Relaxed structures from a DFT study of these cases:
- an O vacancy with added 2 H near the interface of orthorhombic Hf0.5Zr0.5O2(100) on amorphous SiO2
- an O vacancy near the interface of orthorhombic Hf0.5Zr0.5O2(100) on amorphous SiO2

They can include metastable forms and reference structures, such as a clean host or a free molecule. Learned potentials proposed many of the starting structures, and made any amorphous part.

A periodic cell (H2Hf25O173Si37Zr25, charge +1, net moment 1 μB), relaxed in r2SCAN:
262
Lattice="11.3069 0 0 0.0483 11.343 0 0 0 25.8547" pbc="T T T"
O 9.698 8.001 -0.002
O 11.2 10.284 0.025
O 6.743 1.076 0.151
O 2.88 6.016 0.174
O 4.955 7.655 0.21
O 7.275 8.839 0.243
O 9.318 1.893 0.278
O 0.344 6.778 0.32
O 4.881 4.12 0.418
O 2.462 10.923 0.362
Zr 2.443 1.853 0.937
Zr 9.127 4.125 0.929
Hf 1.097 4.97 0.919
Hf 3.569 9.294 1.026
Zr 11.316 8.615 1.172
Zr 4.655 5.856 1.291
Zr 6.849 10.696 1.252
Hf 10.489 0.621 1.416
Hf 5.93 2.781 1.352
Hf 8.251 7.407 1.394
O 8.817 10.748 1.729
O 4.27 1.595 1.769
O 10.934 3.693 1.818
O 6.606 6.208 1.865
O 1.882 8.448 1.881
O 7.712 3.329 2.416
O 2.056 3.43 2.445
O 5.338 10.094 2.394
O 0.96 1.105 2.452
O 8.916 5.618 2.582
O 4.195 7.918 2.634
O 9.939 7.932 2.55
O 6.508 1.027 2.731
O 3.256 5.601 2.701
O 11.061 10.247 2.67
O 0.732 6.12 2.944
O 5.314 4.015 3.028
O 7.507 8.686 2.957
O 3.028 10.732 3.029
O 9.816 1.627 3.1
Zr 4.611 0.516 3.598
Zr 0.291 2.868 3.606
Zr 7.081 5.121 3.636
Zr 2.456 7.349 3.613
Zr 9.292 9.712 3.695
Hf 5.661 8.608 3.946
Hf 7.985 1.815 3.986
Hf 3.454 4.085 4.033
Hf 10.342 6.3 4.003
Hf 1.273 10.897 3.97
O 3.519 1.997 4.464
O 10.335 4.245 4.512
O 5.856 6.536 4.504
O 1.252 8.802 4.489
O 8.126 11.112 4.516
O 0.523 1.298 5.024
O 7.314 3.549 5.041
O 9.605 8.102 5.045
O 5.094 10.355 5.023
O 2.791 5.835 5.166
O 8.462 5.841 5.237
O 3.932 8.142 5.216
O 6.209 1.282 5.305
O 1.702 3.571 5.25
O 10.734 10.393 5.262
O 0.205 6.522 5.726
O 6.997 8.835 5.653
O 2.477 11.086 5.719
O 9.171 2.027 5.759
O 4.727 4.256 5.766
Zr 2.313 1.801 6.294
Zr 9.116 4.089 6.287
Zr 4.592 6.374 6.25
Zr 0.117 8.643 6.261
Zr 6.878 10.875 6.276
Hf 10.376 0.632 6.589
Hf 5.906 2.81 6.592
Hf 8.206 7.488 6.556
Hf 3.676 9.693 6.599
Hf 1.389 5.142 6.684
H 6.516 6.395 7.076
O 1.96 8.555 7.131
O 4.153 1.724 7.167
O 10.944 4.008 7.172
O 8.697 10.832 7.165
O 0.813 1.139 7.598
O 9.934 7.971 7.644
O 7.578 3.484 7.716
O 5.421 10.247 7.66
O 3.181 5.619 7.771
O 8.731 5.75 7.828
O 4.315 7.973 7.831
O 11.051 10.23 7.826
H 4.886 4.651 7.88
O 6.534 1.185 7.976
O 1.968 3.383 7.974
O 7.531 8.559 8.3
O 9.742 1.776 8.409
O 0.772 6.272 8.362
O 3.068 10.831 8.381
O 5.152 3.9 8.474
Zr 2.532 7.449 8.884
Zr 9.23 9.76 8.893
Zr 4.737 0.661 8.97
Zr 0.129 2.882 8.955
Zr 7.004 5.251 8.958
Hf 1.219 10.84 9.149
Hf 10.224 6.447 9.186
Hf 5.719 8.723 9.275
Hf 7.924 1.948 9.364
Hf 3.25 4.043 9.498
O 5.697 6.606 9.633
O 1.211 8.777 9.645
O 10.274 4.376 9.808
O 3.499 1.968 10.034
O 8.285 11.306 9.964
O 0.625 1.228 10.119
O 9.618 8.182 10.231
O 2.668 5.87 10.331
O 5.162 10.481 10.25
O 7.285 3.747 10.409
O 8.423 6.018 10.413
O 10.712 10.407 10.368
O 3.911 8.216 10.521
O 6.181 1.489 10.635
O 1.564 3.575 10.679
O 7.041 8.975 10.917
O 11.275 6.563 11.043
O 4.632 4.321 11.067
O 2.236 10.828 11.148
O 9.155 2.237 11.152
Zr 9.043 4.312 11.518
Zr 4.443 6.427 11.464
Zr 0.151 8.697 11.456
Zr 2.159 1.526 11.566
Hf 9.994 0.435 11.682
Zr 6.739 10.982 11.686
Hf 8.255 7.602 11.846
Hf 1.211 5.33 11.931
Hf 5.887 3.069 12.143
O 6.384 6.429 12.138
O 1.85 8.209 12.278
Hf 3.363 9.512 12.336
O 10.857 4.03 12.549
O 0.252 1.513 12.628
O 8.467 11.125 12.595
O 3.027 5.824 12.89
O 9.906 8.217 12.892
O 3.469 0.979 12.994
O 8.772 5.846 13.004
O 10.993 10.358 12.954
O 6.083 1.287 13.148
O 5.182 10.4 13.098
O 7.44 3.848 13.233
O 4.617 7.789 13.177
O 1.883 3.296 13.304
Si 0.269 2.898 13.444
O 7.293 8.34 13.521
O 4.519 3.426 13.594
Si 6.112 7.288 13.562
Si 4.803 0.508 13.809
O 0.811 5.89 13.842
Si 10.357 9.307 14.037
Si 7.806 5.191 14.161
O 2.71 9.869 14.18
Si 3.154 3.51 14.423
Si 2.302 6.135 14.384
O 6.48 6.069 14.607
O 0.33 8.726 14.818
O 11.019 2.694 14.893
O 9.223 9.624 15.141
O 2.893 4.883 15.227
O 2.573 7.462 15.233
Si 1.892 8.939 15.206
O 4.77 0.666 15.429
O 2.856 2.332 15.493
O 8.685 5 15.492
O 0.367 0.288 15.977
Si 11.059 1.758 16.215
Si 4.102 1.822 16.391
O 9.532 7.361 16.438
O 5.048 3.151 16.541
O 9.508 1.554 16.613
Si 9.227 8.95 16.637
Si 9.416 5.777 16.731
O 1.806 9.561 16.712
O 10.806 5.004 17.043
Si 0.563 10.499 17.158
O 0.545 2.623 17.324
O 7.495 3.075 17.305
O 7.802 9.146 17.43
O 10.472 9.68 17.401
Si 6.039 3.583 17.751
O 3.68 1.383 17.895
Si 8.688 2.164 17.862
Si 11.08 3.807 18.122
O 6.099 5.16 18.145
O 8.64 5.582 18.116
O 0.883 11.331 18.509
O 8.052 0.941 18.687
O 9.726 3.094 18.702
Si 7.085 8.914 18.9
O 5.569 2.748 19.05
Si 7.338 5.809 19.01
O 5.471 9.066 19.181
O 0.663 4.332 19.334
O 7.312 7.38 19.308
Si 4.266 1.843 19.357
O 1.276 6.908 19.686
O 7.806 9.95 19.911
Si 8.445 0.061 19.98
Si 0.318 10.955 19.978
O 0.548 9.378 20.096
O 10.072 11.266 20.071
O 4.739 0.535 20.152
O 3.3 2.655 20.393
O 7.48 5.049 20.421
Si 1.164 5.439 20.365
O 3.088 8.739 20.398
Si 1.557 8.24 20.573
Si 4.695 8.793 20.602
O 2.635 5.101 20.912
O 0.993 0.453 21.133
O 5.085 4.369 21.19
O 7.983 0.873 21.271
O 5.188 7.434 21.341
Si 3.576 3.912 21.417
Si 4.704 0.153 21.73
Si 6.587 4.609 21.691
O 0.19 5.522 21.663
O 5.073 9.925 21.706
O 1.11 7.932 22.107
O 7.213 3.247 22.27
O 3.272 0.418 22.37
Si 7.243 1.652 22.436
Si 1.702 0.658 22.551
O 5.757 1.038 22.579
O 6.505 5.761 22.831
Si 0.47 6.618 22.827
Si 5.472 7.011 22.881
O 3.39 3.682 23.019
O 1.408 2.136 23.148
O 4.098 6.672 23.655
O 10.416 6.786 23.678
O 6.187 8.21 23.733
O 1.237 10.925 23.663
O 8.114 1.398 23.784
O 1.618 6.189 23.873
Si 2.526 2.856 24.115
Si 2.834 6.935 24.66
O 3.329 1.743 24.957
O 2.659 8.468 25.156
Si 5.899 8.676 25.232
Si 1.155 11.109 25.247
Si 7.941 1.911 25.275
Si 10.199 6.454 25.261
O 1.887 3.591 25.474
O 10.693 4.799 25.505
O 7.447 3.414 25.635
O 5.225 10.104 25.615
O 0.612 1.236 25.777
O 8.652 5.909 25.814

A periodic cell (H2Hf25O173Si37Zr25), relaxed in r2SCAN:
262
Lattice="11.3069 0 0 0.0483 11.343 0 0 0 25.8547" pbc="T T T"
O 9.678 7.978 0.006
O 11.179 10.265 0.018
O 6.729 1.053 0.171
O 2.869 5.995 0.166
O 4.945 7.628 0.212
O 9.301 1.872 0.283
O 0.333 6.763 0.319
O 7.26 8.822 0.258
O 4.871 4.095 0.415
O 2.441 10.908 0.367
Hf 1.084 4.952 0.935
Zr 2.432 1.83 0.954
Zr 9.102 4.104 0.954
Hf 3.562 9.295 1.052
Zr 11.294 8.602 1.173
Zr 4.64 5.829 1.298
Zr 6.836 10.676 1.276
Hf 10.466 0.609 1.437
Hf 5.905 2.756 1.374
Hf 8.231 7.387 1.411
O 8.802 10.725 1.742
O 4.255 1.567 1.784
O 10.912 3.662 1.82
O 6.585 6.198 1.885
O 1.862 8.436 1.873
O 7.69 3.296 2.442
O 2.028 3.405 2.435
O 5.321 10.057 2.391
O 0.945 1.086 2.457
O 8.896 5.598 2.585
O 4.172 7.887 2.631
O 9.921 7.92 2.559
O 3.214 5.575 2.679
O 11.058 10.228 2.665
O 6.48 0.993 2.767
O 0.702 6.115 2.937
O 5.294 4.012 3.008
O 7.495 8.658 2.979
O 3.021 10.697 3.021
O 9.783 1.585 3.121
Zr 0.261 2.856 3.618
Zr 2.421 7.335 3.595
Zr 4.612 0.469 3.651
Zr 7.065 5.085 3.651
Zr 9.296 9.703 3.719
Hf 5.656 8.559 3.949
Hf 3.439 4.059 4.021
Hf 10.313 6.309 4.013
Hf 1.265 10.889 3.97
Hf 7.935 1.758 4.066
O 3.531 1.985 4.456
O 10.337 4.26 4.503
O 5.802 6.482 4.519
O 1.236 8.791 4.499
O 8.079 11.028 4.556
O 0.548 1.298 5.021
O 5.103 10.285 5.013
O 7.295 3.535 5.066
O 2.754 5.817 5.14
O 9.575 8.11 5.075
O 1.692 3.566 5.226
O 8.445 5.846 5.221
O 3.897 8.073 5.201
O 10.749 10.404 5.259
O 6.234 1.236 5.414
O 9.22 2.035 5.729
O 4.684 4.245 5.722
O 0.171 6.528 5.725
O 6.897 8.665 5.71
O 2.503 11.104 5.689
Zr 4.489 6.344 6.23
Zr 2.332 1.827 6.296
Zr 9.127 4.066 6.29
Zr 0.083 8.643 6.273
Zr 6.921 10.747 6.42
Hf 10.436 0.686 6.599
Hf 8.159 7.382 6.627
Hf 3.635 9.681 6.574
Hf 5.872 2.849 6.674
Hf 1.349 5.14 6.681
H 6.435 5.998 6.987
O 10.98 3.952 7.147
O 1.948 8.523 7.114
O 8.799 11.005 7.139
O 4.143 1.752 7.199
O 0.872 1.156 7.619
O 5.284 10.296 7.615
O 7.62 3.435 7.724
O 3.132 5.674 7.701
O 9.829 7.996 7.666
O 8.848 5.621 7.768
O 4.358 7.945 7.777
O 11.095 10.231 7.809
O 2.01 3.421 7.949
O 6.538 1.142 8.045
O 7.451 9.228 8.147
O 0.737 6.293 8.344
O 9.789 1.806 8.442
O 5.241 3.985 8.409
H 7.296 7.125 8.41
O 3.042 10.802 8.368
Zr 6.961 5.267 8.909
Zr 2.538 7.459 8.882
Zr 9.26 9.86 8.868
Zr 4.733 0.637 8.972
Zr 0.194 2.916 8.977
Hf 10.202 6.454 9.188
Hf 5.762 8.693 9.237
Hf 1.235 10.857 9.169
Hf 7.938 1.972 9.371
Hf 3.446 4.065 9.359
O 5.555 6.545 9.637
O 1.215 8.781 9.643
O 10.315 4.389 9.831
O 8.305 0.008 10.033
O 3.523 1.99 9.984
O 0.642 1.249 10.126
O 9.595 8.216 10.206
O 5.209 10.445 10.219
O 2.701 5.852 10.265
O 7.297 3.753 10.421
O 8.428 6.007 10.401
O 10.748 10.427 10.384
O 3.886 8.238 10.506
O 6.191 1.476 10.667
O 1.602 3.576 10.654
O 7.049 8.926 10.862
O 11.284 6.582 11.024
O 4.636 4.302 11.081
O 2.291 10.87 11.128
O 9.153 2.254 11.189
Zr 4.434 6.427 11.445
Zr 0.141 8.701 11.444
Zr 2.183 1.597 11.532
Zr 9.047 4.314 11.515
Hf 9.978 0.443 11.686
Zr 6.751 10.977 11.685
Hf 8.266 7.595 11.822
Hf 1.222 5.305 11.865
Hf 5.904 3.071 12.137
O 6.385 6.433 12.122
O 1.837 8.242 12.281
Hf 3.361 9.523 12.305
O 10.867 4.03 12.537
O 0.268 1.514 12.624
O 8.465 11.107 12.62
O 3.004 5.83 12.852
O 9.904 8.22 12.886
O 3.492 1.048 12.977
O 8.779 5.858 13.005
O 10.986 10.369 12.959
O 5.165 10.425 13.076
O 6.111 1.292 13.169
O 7.443 3.862 13.248
O 4.613 7.798 13.16
O 1.895 3.305 13.29
Si 0.28 2.901 13.429
Si 6.113 7.307 13.532
O 7.284 8.372 13.476
O 4.546 3.454 13.617
Si 4.804 0.536 13.792
O 0.791 5.893 13.791
Si 10.346 9.315 14.027
Si 7.806 5.21 14.155
O 2.707 9.894 14.164
Si 2.273 6.148 14.34
Si 3.163 3.533 14.407
O 6.493 6.109 14.599
O 0.315 8.745 14.825
O 11.034 2.708 14.886
O 9.21 9.617 15.14
O 2.876 4.91 15.199
O 2.552 7.473 15.195
Si 1.887 8.957 15.177
O 4.756 0.679 15.421
O 2.855 2.366 15.494
O 8.674 5.013 15.499
O 0.368 0.298 15.974
Si 11.066 1.77 16.202
Si 4.097 1.837 16.379
O 9.534 7.364 16.458
O 9.514 1.569 16.607
O 5.053 3.158 16.55
Si 9.228 8.954 16.635
Si 9.412 5.778 16.735
O 1.807 9.568 16.697
O 10.802 5.004 17.048
Si 0.565 10.503 17.146
O 0.549 2.627 17.323
O 7.5 3.077 17.322
O 7.802 9.149 17.436
O 10.469 9.691 17.398
Si 6.04 3.581 17.761
O 3.673 1.396 17.887
Si 8.697 2.165 17.863
Si 11.084 3.807 18.122
O 8.642 5.578 18.126
O 6.099 5.157 18.16
O 0.879 11.331 18.505
O 8.068 0.937 18.688
O 9.735 3.091 18.71
Si 7.084 8.912 18.901
Si 7.341 5.808 19.018
O 5.569 2.741 19.059
O 5.468 9.056 19.184
O 0.668 4.329 19.336
O 7.317 7.38 19.313
Si 4.258 1.841 19.352
O 1.282 6.899 19.695
O 7.797 9.952 19.916
Si 8.448 0.058 19.985
Si 0.321 10.949 19.973
O 4.717 0.523 20.141
O 0.559 9.372 20.083
O 10.073 11.249 20.084
O 3.299 2.652 20.397
O 7.479 5.053 20.433
Si 1.163 5.432 20.374
O 3.089 8.726 20.42
Si 1.554 8.232 20.581
Si 4.697 8.785 20.61
O 2.629 5.09 20.93
O 0.992 0.443 21.134
O 5.082 4.364 21.201
O 7.984 0.873 21.276
O 5.198 7.429 21.348
Si 3.573 3.901 21.431
Si 4.693 0.149 21.722
Si 6.584 4.606 21.7
O 0.18 5.517 21.663
O 5.079 9.924 21.704
O 1.077 7.933 22.107
O 7.215 3.244 22.272
O 3.264 0.401 22.371
Si 7.235 1.649 22.439
Si 1.694 0.648 22.558
O 5.743 1.045 22.561
O 6.502 5.755 22.843
Si 0.454 6.611 22.835
Si 5.467 7.005 22.892
O 3.389 3.663 23.03
O 1.404 2.13 23.146
O 4.087 6.663 23.649
O 10.399 6.763 23.687
O 6.179 8.204 23.743
O 1.224 10.919 23.668
O 8.086 1.384 23.795
O 1.613 6.189 23.865
Si 2.517 2.842 24.128
Si 2.826 6.929 24.666
O 3.315 1.722 24.962
O 2.656 8.46 25.159
Si 5.883 8.66 25.248
Si 7.92 1.892 25.292
Si 10.183 6.43 25.274
Si 1.134 11.098 25.256
O 1.875 3.578 25.479
O 10.675 4.78 25.52
O 7.427 3.394 25.65
O 5.209 10.087 25.623
O 0.594 1.223 25.785
O 8.633 5.887 25.825

A periodic cell (H2Hf25O173Si37Zr25, charge -2), relaxed in r2SCAN:
262
Lattice="11.3069 0 0 0.0483 11.343 0 0 0 25.8547" pbc="T T T"
O 9.699 7.984 0.019
O 11.207 10.236 0.029
O 6.731 1.054 0.147
O 2.883 5.992 0.144
O 4.945 7.636 0.225
O 7.268 8.834 0.243
O 9.313 1.865 0.261
O 0.366 6.781 0.295
O 4.89 4.124 0.384
O 2.455 10.914 0.371
Zr 9.112 4.121 0.94
Zr 2.41 1.831 0.963
Hf 1.102 4.983 0.989
Hf 3.565 9.315 1.124
Zr 11.324 8.585 1.215
Zr 4.642 5.835 1.313
Zr 6.838 10.685 1.289
Hf 10.47 0.598 1.431
Hf 5.904 2.78 1.356
Hf 8.235 7.398 1.409
O 8.805 10.733 1.721
O 4.252 1.591 1.755
O 10.909 3.671 1.809
O 6.596 6.198 1.86
O 1.892 8.412 1.887
O 0.945 1.075 2.442
O 7.686 3.313 2.405
O 2.004 3.4 2.417
O 5.326 10.065 2.416
O 3.167 5.578 2.639
O 8.905 5.605 2.557
O 9.92 7.92 2.563
O 6.483 1.015 2.72
O 4.197 7.877 2.67
O 11.043 10.23 2.677
O 0.687 6.098 2.912
O 5.273 4.043 2.99
O 7.492 8.675 2.953
O 3.024 10.683 2.99
O 9.788 1.607 3.085
Zr 4.615 0.504 3.632
Zr 0.23 2.846 3.632
Zr 7.078 5.116 3.654
Zr 2.482 7.318 3.693
Zr 9.274 9.702 3.728
Hf 7.95 1.81 4.019
Hf 3.38 4.055 4.003
Hf 10.316 6.296 4.017
Hf 5.653 8.573 4.014
Hf 1.274 10.873 3.981
O 3.419 1.937 4.38
O 10.302 4.243 4.498
O 5.87 6.502 4.515
O 1.244 8.782 4.473
O 8.1 11.109 4.505
O 0.504 1.266 5.009
O 7.317 3.55 5.027
O 5.074 10.344 5.03
O 2.751 5.789 5.125
O 9.593 8.109 5.052
O 1.634 3.543 5.209
O 8.462 5.877 5.198
O 6.186 1.315 5.29
O 3.968 8.072 5.261
O 10.73 10.383 5.258
O 9.174 2.018 5.74
O 4.529 4.088 5.712
O 0.19 6.527 5.699
O 7.002 8.846 5.651
O 2.466 11.037 5.703
Zr 2.317 1.78 6.275
Zr 9.03 4.118 6.314
Zr 0.095 8.642 6.272
Zr 6.845 10.931 6.304
Zr 4.69 6.134 6.35
Hf 10.363 0.639 6.607
Hf 8.18 7.501 6.591
Hf 3.668 9.637 6.623
Hf 5.878 2.924 6.693
Hf 1.335 5.118 6.66
O 4.135 1.626 7.107
O 1.926 8.54 7.114
O 8.705 10.822 7.138
O 10.897 3.985 7.163
H 6.48 6.67 7.162
O 0.831 1.113 7.582
O 9.915 7.968 7.644
O 5.406 10.224 7.639
O 3.056 5.597 7.711
O 7.731 3.338 7.792
O 8.664 5.755 7.808
O 11.059 10.216 7.824
O 1.97 3.348 7.927
O 4.25 7.984 7.935
O 6.573 1.107 7.955
H 5.142 5.689 8.058
O 0.708 6.269 8.334
O 7.543 8.639 8.326
O 9.789 1.692 8.441
O 3.069 10.812 8.382
O 5.202 3.525 8.568
Zr 6.744 5.169 8.719
Zr 4.754 0.695 8.932
Zr 0.142 2.883 8.943
Zr 2.486 7.416 8.875
Zr 9.232 9.784 8.891
Hf 1.234 10.846 9.141
Hf 10.153 6.429 9.184
Hf 5.713 8.723 9.298
Hf 7.922 1.97 9.375
Hf 3.384 4.026 9.358
O 1.227 8.791 9.653
O 10.293 4.372 9.798
O 5.812 6.734 9.819
O 3.482 1.94 10.014
O 8.307 11.298 10.004
O 0.642 1.23 10.114
O 9.604 8.196 10.232
O 5.18 10.509 10.233
O 2.746 5.858 10.275
O 7.277 3.754 10.448
O 10.728 10.413 10.369
O 8.477 6.018 10.461
O 6.196 1.488 10.632
O 1.605 3.581 10.624
O 3.886 8.251 10.612
O 4.648 4.335 11.048
O 11.334 6.589 10.991
O 7.031 9.001 10.991
O 9.178 2.246 11.129
O 2.255 10.844 11.157
Zr 0.138 8.698 11.432
Zr 2.168 1.56 11.532
Zr 9.016 4.337 11.495
Zr 4.503 6.446 11.452
Hf 9.974 0.447 11.659
Zr 6.742 10.996 11.681
Hf 1.244 5.313 11.84
Hf 8.229 7.579 11.839
Hf 5.922 3.099 12.081
O 6.409 6.352 12.242
O 1.806 8.264 12.343
Hf 3.354 9.516 12.318
O 10.872 4.043 12.497
O 0.244 1.52 12.624
O 8.461 11.177 12.628
O 3.005 5.856 12.846
O 9.892 8.219 12.883
O 3.448 1.029 13.013
O 8.804 5.843 13.049
O 10.973 10.376 12.954
O 6.071 1.317 13.136
O 5.158 10.426 13.099
O 4.638 7.761 13.234
O 1.894 3.311 13.266
O 7.459 3.832 13.266
Si 0.275 2.925 13.395
O 4.541 3.471 13.582
Si 6.125 7.25 13.626
O 7.304 8.303 13.576
Si 4.79 0.545 13.783
O 0.787 5.887 13.781
Si 10.33 9.32 14.009
Si 7.825 5.177 14.173
O 2.712 9.892 14.209
Si 2.266 6.161 14.323
Si 3.165 3.553 14.371
O 6.517 6.05 14.699
O 11.06 2.751 14.871
O 0.285 8.771 14.851
O 9.193 9.634 15.128
O 2.878 4.92 15.182
O 2.506 7.467 15.228
Si 1.864 8.96 15.192
O 4.77 0.705 15.422
O 2.863 2.397 15.483
O 8.713 4.978 15.521
O 0.362 0.324 15.965
Si 11.084 1.809 16.174
Si 4.102 1.865 16.362
O 9.515 7.375 16.468
O 9.528 1.624 16.581
O 5.067 3.178 16.556
Si 9.207 8.968 16.613
Si 9.419 5.785 16.737
O 1.77 9.577 16.721
O 10.825 5.047 17.082
Si 0.53 10.527 17.138
O 0.566 2.655 17.308
O 7.508 3.086 17.355
O 7.779 9.163 17.42
O 10.428 9.724 17.396
Si 6.045 3.592 17.769
O 3.668 1.43 17.877
Si 8.726 2.183 17.858
Si 11.109 3.827 18.122
O 8.648 5.581 18.134
O 6.101 5.167 18.176
O 0.763 0.038 18.495
O 8.136 0.925 18.668
O 9.762 3.103 18.713
Si 7.078 8.923 18.887
Si 7.348 5.82 19.022
O 5.57 2.749 19.066
O 5.463 9.058 19.177
Si 4.25 1.86 19.345
O 0.696 4.327 19.347
O 7.324 7.394 19.306
O 1.305 6.903 19.686
O 7.783 9.966 19.904
Si 8.455 0.061 19.988
O 0.596 9.382 20.019
Si 0.319 10.957 19.974
O 4.696 0.532 20.126
O 10.068 11.21 20.168
O 3.301 2.671 20.4
O 7.481 5.077 20.444
Si 1.182 5.441 20.379
O 3.102 8.729 20.437
Si 1.561 8.242 20.567
Si 4.71 8.796 20.615
O 2.649 5.109 20.933
O 1.01 0.436 21.131
O 7.955 0.906 21.244
O 5.091 4.366 21.221
Si 3.578 3.911 21.448
O 5.222 7.447 21.353
Si 4.691 0.168 21.711
Si 6.592 4.628 21.716
O 0.191 5.537 21.658
O 5.101 9.948 21.691
O 1.04 7.968 22.079
O 7.235 3.268 22.277
O 3.265 0.4 22.367
Si 7.235 1.67 22.436
O 5.733 1.085 22.536
Si 1.696 0.65 22.568
Si 0.455 6.639 22.833
O 6.513 5.78 22.85
Si 5.473 7.029 22.908
O 3.375 3.671 23.038
O 1.4 2.137 23.135
O 4.091 6.679 23.642
O 10.402 6.78 23.681
O 1.23 10.914 23.667
O 8.088 1.38 23.777
O 1.633 6.232 23.833
O 6.168 8.235 23.752
Si 2.503 2.848 24.145
Si 2.835 6.956 24.676
O 3.302 1.716 24.949
O 2.67 8.483 25.16
Si 7.928 1.89 25.285
Si 10.199 6.446 25.28
Si 5.875 8.675 25.27
Si 1.149 11.078 25.264
O 1.867 3.58 25.49
O 10.693 4.805 25.524
O 7.441 3.397 25.616
O 5.207 10.101 25.648
O 0.591 1.207 25.764
O 8.639 5.901 25.799
